Relaxed structures from a DFT study of the ligand transfer F* + AlCl2(CH3) → Cl* + AlFCl(CH3), which hands Cl to a top La atom (originally bonded to 9 F) on LaF3(0001)

They can include metastable forms and reference structures, such as a clean host or a free molecule. Learned potentials proposed many of the starting structures, and made any amorphous part.

A slab (AlCCl2F81H3La27), relaxed in r2SCAN+rVV10 with the first 24 atoms held:
115
Lattice="12.3864 0 0 6.1932 10.727 0 0 0 27.5" pbc="T T F"
F 9.851 0.834 6.003
F 6.738 0.966 6.004
F 1.99 1.778 6.003
F 3.66 4.408 6.004
F 12.938 4.535 6
F 8.18 5.353 6.004
F 9.845 7.982 6
F 6.738 8.114 6.003
F 14.376 8.937 6
F 10.323 3.577 6.57
F 16.513 7.152 6.57
F 10.322 10.725 6.57
F 0 0 7.025
F 6.193 3.575 7.03
F 12.386 7.151 7.018
La 8.314 2.275 7.205
La 4.007 2.389 7.205
La 12.455 2.486 7.204
La 14.505 5.848 7.205
La 10.198 5.968 7.205
La 6.259 6.062 7.205
La 8.312 9.424 7.204
La 16.392 9.543 7.204
La 12.455 9.638 7.205
F 14.449 3.577 8.012
F 8.26 7.151 8.012
F 14.451 10.725 8.015
F 2.273 0.902 8.413
F 5.831 1.152 8.418
F 10.471 1.513 8.409
F 8.472 4.479 8.412
F 12.027 4.725 8.398
F 4.274 5.092 8.436
F 14.664 8.057 8.404
F 5.835 8.31 8.406
F 10.464 8.68 8.411
F 8.117 2.131 9.604
F 12.667 2.378 9.609
F 3.974 2.631 9.614
F 14.277 5.735 9.602
F 6.49 5.975 9.604
F 10.214 6.218 9.601
F 8.107 9.3 9.609
F 12.662 9.509 9.605
F 16.387 9.777 9.619
F 4.128 0.019 10.392
F 10.312 3.575 10.35
F 4.133 7.132 10.366
La 2.105 1.225 10.847
La 6.188 1.16 10.85
La 10.279 1.227 10.837
F 6.202 3.585 10.835
La 12.361 4.725 10.812
La 8.299 4.797 10.831
La 6.186 8.292 10.831
La 10.29 8.385 10.839
La 14.499 8.358 10.819
F 12.379 0 10.919
La 4.099 4.776 10.879
F 12.389 7.154 10.951
F 14.435 3.597 11.295
F 8.266 7.162 11.272
F 14.452 10.716 11.274
F 10.404 5.678 12.043
F 14.668 6.184 12.046
F 4.264 2.198 12.085
F 12.09 2.441 12.067
F 8.421 2.635 12.065
F 5.905 5.98 12.071
F 16.611 9.201 12.087
F 12.096 9.599 12.06
F 8.446 9.776 12.07
F 10.107 0.868 13.235
F 6.565 1.183 13.245
F 1.897 1.536 13.244
F 12.661 4.855 13.239
F 6.573 8.298 13.247
F 8.097 5.098 13.259
F 10.197 8.063 13.267
F 14.25 8.543 13.275
F 3.957 4.529 13.391
F 4.108 0.046 13.679
F 10.326 3.538 13.662
F 4.156 7.116 13.773
La 10.294 5.816 14.446
La 14.477 6.044 14.404
La 8.37 2.375 14.481
La 12.323 2.467 14.478
La 6.216 6.086 14.494
La 16.461 9.421 14.481
La 8.37 9.56 14.471
La 12.284 9.646 14.461
La 4.059 2.289 14.551
F 18.562 10.722 14.6
F 6.182 3.615 14.675
F 12.352 7.171 14.77
F 14.414 3.658 15.034
F 8.312 7.162 15.054
F 14.448 10.691 15.06
F 2.419 0.87 15.646
F 5.712 0.942 15.634
F 8.799 4.386 15.636
F 10.392 1.719 15.651
F 11.851 4.509 15.665
F 14.938 7.973 15.703
F 5.697 8.165 15.66
F 10.36 9.019 15.688
F 4.064 5.456 15.915
Cl 6.533 5.55 17.53
Cl 4.155 2.945 17.572
Al 4.415 5.097 17.613
H 14.604 5.847 18.643
H 15.767 7.173 18.627
C 15.658 6.099 18.795
H 3.494 5.905 19.847

A slab (AlCCl2F81H3La27), relaxed in r2SCAN+rVV10 with the first 24 atoms held:
115
Lattice="12.3864 0 0 6.1932 10.727 0 0 0 27.5" pbc="T T F"
F 9.851 0.834 6.003
F 6.738 0.966 6.004
F 1.99 1.778 6.003
F 3.66 4.408 6.004
F 12.938 4.535 6
F 8.18 5.353 6.004
F 9.845 7.982 6
F 6.738 8.114 6.003
F 14.376 8.937 6
F 10.323 3.577 6.57
F 16.513 7.152 6.57
F 10.322 10.725 6.57
F 0 0 7.025
F 6.193 3.575 7.03
F 12.386 7.151 7.018
La 8.314 2.275 7.205
La 4.007 2.389 7.205
La 12.455 2.486 7.204
La 14.505 5.848 7.205
La 10.198 5.968 7.205
La 6.259 6.062 7.205
La 8.312 9.424 7.204
La 16.392 9.543 7.204
La 12.455 9.638 7.205
F 8.259 0.001 8.029
F 14.449 3.575 8.025
F 8.258 7.152 8.024
F 2.292 0.912 8.411
F 5.834 1.136 8.415
F 10.452 1.521 8.409
F 8.484 4.488 8.399
F 12.032 4.714 8.403
F 4.256 5.098 8.434
F 14.676 8.065 8.406
F 5.837 8.292 8.402
F 10.449 8.682 8.409
F 8.072 2.183 9.605
F 12.656 2.327 9.608
F 4.03 2.643 9.615
F 14.256 5.759 9.609
F 6.476 5.92 9.598
F 10.237 6.223 9.598
F 8.071 9.334 9.602
F 12.652 9.475 9.605
F 16.437 9.788 9.618
F 10.32 3.574 10.324
F 4.125 7.134 10.342
F 4.128 0.011 10.366
La 2.107 1.205 10.849
La 10.292 1.232 10.839
La 12.36 4.733 10.828
La 8.304 4.775 10.812
La 6.168 8.308 10.817
La 14.491 8.339 10.834
La 10.295 8.383 10.839
La 6.172 1.165 10.851
La 4.089 4.784 10.88
F 12.379 0.001 11.028
F 6.195 3.592 11.004
F 12.382 7.153 11.02
F 14.433 3.583 11.281
F 8.251 7.155 11.254
F 14.452 10.722 11.262
F 10.353 5.66 12.035
F 5.9 6.078 12.043
F 4.168 2.158 12.08
F 12.099 2.518 12.062
F 8.484 2.575 12.058
F 14.697 6.134 12.065
F 16.548 9.182 12.079
F 8.493 9.716 12.053
F 12.106 9.655 12.057
F 10.3 0.874 13.245
F 1.794 1.347 13.248
F 8.041 4.994 13.228
F 6.475 1.318 13.252
F 12.614 4.955 13.256
F 10.286 8.052 13.26
F 6.477 8.42 13.257
F 14.177 8.463 13.265
F 4.124 4.533 13.398
F 4.129 0.033 13.672
F 10.304 3.548 13.66
F 4.118 7.112 13.766
La 10.306 5.819 14.444
La 6.179 6.062 14.403
La 4.123 2.272 14.547
La 8.353 2.415 14.475
La 12.283 2.43 14.472
La 14.456 6.056 14.483
La 16.514 9.408 14.478
La 8.37 9.6 14.457
La 12.282 9.612 14.463
F 6.209 3.624 14.837
F 14.442 3.612 14.852
F 8.28 7.161 14.938
F 12.344 7.166 14.882
F 6.181 10.704 14.856
F 14.463 10.711 14.892
F 11.797 4.435 15.644
F 8.741 4.461 15.647
F 2.513 0.875 15.654
F 5.744 0.895 15.657
F 10.322 1.758 15.668
F 5.698 8.028 15.686
F 14.969 8.074 15.681
F 10.326 9 15.676
F 4.233 5.476 15.935
Cl 14.107 5.535 17.519
Cl 4.148 2.967 17.563
Al 3.845 5.116 17.628
H 5.567 6.844 18.305
C 4.94 6.132 18.85
H 5.6 5.499 19.446
H 4.331 6.717 19.543

A slab (AlCCl2F81H3La27), relaxed in r2SCAN+rVV10 with the first 24 atoms held:
115
Lattice="12.3864 0 0 6.1932 10.727 0 0 0 27.5" pbc="T T F"
F 9.851 0.834 6.003
F 6.738 0.966 6.004
F 1.99 1.778 6.003
F 3.66 4.408 6.004
F 12.938 4.535 6
F 8.18 5.353 6.004
F 9.845 7.982 6
F 6.738 8.114 6.003
F 14.376 8.937 6
F 10.323 3.577 6.57
F 16.513 7.152 6.57
F 10.322 10.725 6.57
F 0 0 7.025
F 6.193 3.575 7.03
F 12.386 7.151 7.018
La 8.314 2.275 7.205
La 4.007 2.389 7.205
La 12.455 2.486 7.204
La 14.505 5.848 7.205
La 10.198 5.968 7.205
La 6.259 6.062 7.205
La 8.312 9.424 7.204
La 16.392 9.543 7.204
La 12.455 9.638 7.205
F 2.069 3.579 8.014
F 8.258 7.15 8.014
F 14.447 10.726 8.015
F 2.266 0.901 8.421
F 5.836 1.151 8.407
F 10.473 1.509 8.405
F 8.475 4.477 8.414
F 12.037 4.736 8.404
F 4.271 5.093 8.406
F 14.649 8.059 8.403
F 5.845 8.314 8.402
F 10.47 8.666 8.405
F 8.124 2.139 9.602
F 12.666 2.399 9.609
F 3.993 2.621 9.618
F 14.299 5.743 9.609
F 6.469 5.956 9.596
F 10.209 6.2 9.611
F 8.133 9.285 9.621
F 12.648 9.519 9.63
F 16.371 9.764 9.606
F 4.113 0.01 10.374
F 10.325 3.568 10.383
F 4.136 7.15 10.36
La 6.185 1.146 10.83
La 10.282 1.209 10.825
F 6.195 3.573 10.836
La 12.379 4.725 10.831
La 4.097 4.793 10.82
La 8.301 4.781 10.839
La 6.197 8.294 10.816
La 10.272 8.378 10.833
La 14.502 8.353 10.828
F 6.197 10.72 10.81
La 2.099 1.223 10.871
F 12.386 7.164 10.921
F 14.457 3.596 11.246
F 8.262 7.143 11.228
F 14.44 10.711 11.24
F 4.3 2.098 12.109
F 12.101 2.358 12.076
F 8.409 2.641 12.068
F 10.458 5.666 12.078
F 5.898 5.955 12.052
F 14.645 6.214 12.074
F 16.685 9.255 12.078
F 11.98 9.596 12.122
F 8.427 9.836 12.131
F 10.011 0.853 13.205
F 6.579 1.126 13.234
F 12.778 4.708 13.248
F 6.673 8.193 13.209
F 14.288 8.716 13.242
F 1.979 1.699 13.272
F 3.938 4.479 13.251
F 8.121 5.117 13.263
F 10.002 8.008 13.253
F 10.345 3.535 13.697
F 16.53 7.18 13.698
F 4.008 0.041 13.953
F 6.22 10.705 14.425
La 8.385 2.342 14.472
La 4.125 2.376 14.517
La 12.363 2.492 14.48
La 10.277 5.827 14.481
La 14.575 5.983 14.469
La 6.128 6.056 14.45
La 8.319 9.373 14.549
La 16.446 9.47 14.479
La 12.309 9.648 14.492
F 6.223 3.589 14.576
F 12.399 7.146 14.563
F 14.477 3.634 15.147
F 14.44 10.698 15.143
F 8.257 7.051 15.183
F 5.774 1.028 15.624
F 10.43 1.599 15.596
F 5.768 8.212 15.585
F 10.44 8.776 15.65
F 2.128 1.026 15.692
F 8.773 4.33 15.675
F 11.877 4.563 15.668
F 4.233 5.331 15.651
F 14.919 7.991 15.669
Al 1.987 1.134 17.455
H 11.833 1.603 17.569
H 12.743 3.124 17.554
Cl 3.835 2.179 17.803
Cl 8.165 9.721 17.761
C 12.752 2.088 17.908
H 12.671 2.153 18.997

A slab (AlCCl2F81H3La27), relaxed in r2SCAN+rVV10 with the first 24 atoms held:
115
Lattice="12.3864 0 0 6.1932 10.727 0 0 0 27.5" pbc="T T F"
F 9.851 0.834 6.003
F 6.738 0.966 6.004
F 1.99 1.778 6.003
F 3.66 4.408 6.004
F 12.938 4.535 6
F 8.18 5.353 6.004
F 9.845 7.982 6
F 6.738 8.114 6.003
F 14.376 8.937 6
F 10.323 3.577 6.57
F 16.513 7.152 6.57
F 10.322 10.725 6.57
F 0 0 7.025
F 6.193 3.575 7.03
F 12.386 7.151 7.018
La 8.314 2.275 7.205
La 4.007 2.389 7.205
La 12.455 2.486 7.204
La 14.505 5.848 7.205
La 10.198 5.968 7.205
La 6.259 6.062 7.205
La 8.312 9.424 7.204
La 16.392 9.543 7.204
La 12.455 9.638 7.205
F 8.267 -0.001 8.007
F 2.061 3.567 8.015
F 8.251 7.16 8.011
F 2.285 0.895 8.406
F 5.846 1.172 8.412
F 10.459 1.535 8.413
F 8.454 4.475 8.403
F 12.02 4.724 8.425
F 4.281 5.076 8.395
F 14.665 8.057 8.4
F 5.833 8.306 8.407
F 10.467 8.661 8.441
F 8.13 2.139 9.612
F 12.642 2.317 9.611
F 3.985 2.607 9.62
F 14.322 5.699 9.582
F 6.466 5.971 9.606
F 10.131 6.196 9.607
F 8.078 9.331 9.633
F 12.702 9.581 9.59
F 16.419 9.796 9.611
F 16.5 7.138 10.347
F 10.312 3.608 10.424
F 10.35 10.702 10.367
F 12.388 7.171 10.724
La 2.123 1.177 10.832
La 6.203 1.151 10.841
La 10.295 1.243 10.848
F 6.173 3.574 10.817
La 4.073 4.787 10.806
La 8.277 4.797 10.829
La 6.157 8.294 10.833
La 14.486 8.368 10.803
La 12.386 4.745 10.856
La 10.276 8.343 10.88
F 6.195 10.717 11.032
F 14.428 3.542 11.219
F 8.231 7.186 11.287
F 14.472 10.722 11.288
F 14.537 6.195 12.019
F 12.119 9.522 12.041
F 4.248 2.028 12.11
F 12.068 2.481 12.076
F 8.376 2.607 12.078
F 10.507 5.854 12.078
F 5.89 5.973 12.076
F 16.572 9.194 12.056
F 8.566 9.778 12.112
F 3.686 4.409 13.137
F 8.173 5.236 13.154
F 10.229 0.892 13.275
F 6.606 1.005 13.279
F 1.847 1.434 13.283
F 12.685 4.78 13.287
F 6.472 8.477 13.266
F 14.285 8.521 13.254
F 10.297 8.176 13.471
F 10.222 3.608 13.694
F 4.168 7.027 13.689
F 4.208 0.049 13.965
F 6.155 3.551 14.117
La 14.562 5.945 14.437
La 16.539 9.317 14.449
La 12.42 9.564 14.405
La 8.307 2.333 14.497
La 3.985 2.423 14.502
La 12.213 2.476 14.479
La 10.244 5.855 14.529
La 6.241 5.977 14.492
La 8.301 9.678 14.525
F 12.338 0.011 14.827
F 12.404 7.133 14.764
F 8.286 7.26 14.932
F 14.549 10.595 14.986
F 14.329 3.597 15.092
F 8.307 4.512 15.533
F 4.274 4.979 15.526
F 2.512 0.972 15.722
F 10.293 1.856 15.713
F 11.74 4.456 15.693
F 14.994 7.907 15.672
F 5.638 7.961 15.682
F 10.639 9.079 16.061
Cl 6.018 1.292 16.283
F 8.273 9.119 16.958
Cl 10.042 6.545 17.552
Al 9.82 8.705 17.577
H 4.159 0.016 18.969
C 10.45 9.665 19.118
H 11.503 9.458 19.323
H 9.89 9.405 20.019

A slab (AlCCl2F81H3La27), relaxed in r2SCAN+rVV10 with the first 24 atoms held:
115
Lattice="12.3864 0 0 6.1932 10.727 0 0 0 27.5" pbc="T T F"
F 9.851 0.834 6.003
F 6.738 0.966 6.004
F 1.99 1.778 6.003
F 3.66 4.408 6.004
F 12.938 4.535 6
F 8.18 5.353 6.004
F 9.845 7.982 6
F 6.738 8.114 6.003
F 14.376 8.937 6
F 10.323 3.577 6.57
F 16.513 7.152 6.57
F 10.322 10.725 6.57
F 0 0 7.025
F 6.193 3.575 7.03
F 12.386 7.151 7.018
La 8.314 2.275 7.205
La 4.007 2.389 7.205
La 12.455 2.486 7.204
La 14.505 5.848 7.205
La 10.198 5.968 7.205
La 6.259 6.062 7.205
La 8.312 9.424 7.204
La 16.392 9.543 7.204
La 12.455 9.638 7.205
F 8.269 -0.001 8.015
F 14.444 3.569 8.008
F 8.25 7.158 8.015
F 2.303 0.901 8.413
F 5.846 1.169 8.403
F 10.469 1.515 8.399
F 8.442 4.482 8.391
F 12.035 4.727 8.394
F 4.288 5.072 8.412
F 14.637 8.065 8.443
F 5.828 8.303 8.394
F 10.467 8.686 8.427
F 8.135 2.144 9.602
F 12.661 2.327 9.605
F 3.985 2.613 9.615
F 14.343 5.663 9.6
F 6.454 5.976 9.633
F 10.151 6.197 9.577
F 8.073 9.357 9.611
F 12.675 9.595 9.619
F 16.432 9.783 9.64
F 10.32 3.596 10.329
F 16.476 7.134 10.33
F 10.374 10.715 10.462
F 12.4 7.124 10.658
La 6.22 1.178 10.828
La 10.296 1.252 10.82
F 6.207 3.608 10.807
La 12.395 4.716 10.792
La 8.311 4.808 10.8
La 6.145 8.294 10.82
La 2.125 1.182 10.853
La 4.087 4.784 10.855
La 10.308 8.35 10.862
La 14.463 8.371 10.866
F 18.555 10.724 11.044
F 8.238 7.187 11.199
F 14.44 3.561 11.279
F 14.499 10.722 11.278
F 12.059 2.497 12.039
F 10.503 5.758 12.013
F 4.286 2.182 12.078
F 8.419 2.64 12.068
F 14.589 6.259 12.075
F 16.534 9.069 12.135
F 12.272 9.32 12.118
F 8.491 9.781 12.079
F 5.76 6.064 12.154
F 6.665 0.993 13.147
F 8.162 5.349 13.124
F 10.289 0.881 13.236
F 12.664 4.774 13.23
F 6.511 8.408 13.229
F 1.879 1.47 13.264
F 3.734 4.511 13.301
F 10.1 8.06 13.256
F 4.222 0.049 13.69
F 10.195 3.605 13.696
F 14.395 8.435 13.718
F 6.207 3.613 14.048
F 4.122 7.058 14.252
La 12.208 2.49 14.431
La 10.255 5.876 14.428
La 8.25 2.33 14.492
La 4.069 2.356 14.496
La 14.426 5.878 14.466
La 6.321 6.059 14.535
La 16.666 9.464 14.507
La 8.415 9.6 14.491
F 12.318 7.15 14.624
La 12.358 9.664 14.553
F 0.064 0.087 14.782
F 14.308 3.529 15.043
F 14.568 10.695 14.989
F 8.37 7.205 15.116
F 5.972 1.288 15.53
F 8.349 4.523 15.521
F 11.782 4.547 15.645
F 2.676 0.849 15.705
F 10.31 1.826 15.672
F 6.014 8.222 15.655
F 10.385 9.011 15.669
Cl 4.437 4.761 16.321
F 14.279 6.839 16.66
F 15.867 8.909 16.721
Cl 12.953 9.437 17.541
Al 14.691 8.142 17.725
H 16.067 6.876 19.417
C 15.278 7.629 19.481
H 15.676 8.474 20.047
H 14.467 7.198 20.072
